Computed values

interstitial N2 in a-InGaZnO with In:Ga:Zn = 10:1:1, charge 0, as an N2 molecule, with N bonded to no metal, and N bonded to Zn at 2.32 Å
functional: r²SCAN
remark: a learned potential made the glass
N–N bond distance: 1.097 Å
highest harmonic LVM wavenumber of the defect in a rigid host: 2337 cm⁻¹
average Bader charge of those N atoms: -0.07 e

interstitial N2 in a-InGaZnO with In:Ga:Zn = 2:3:1, charge 0, as an N2 molecule, with N bonded to In at 2.53 Å, and N bonded to no metal
functional: r²SCAN
remark: a learned potential made the glass
N–N bond distance: 1.094 Å
highest harmonic LVM wavenumber of the defect in a rigid host: 2376 cm⁻¹
average Bader charge of those N atoms: -0.05 e